Computed values

TlV5Se8 (Cm) was studied in r2SCAN, where its net moment per magnetic atom with spins free to turn equals 2.00 μB.

hexagonal CsI3Mn (P6_3/mmc) was studied in r2SCAN+U+rVV10, where its net moment per magnetic atom with spins free to turn equals 0.00 μB.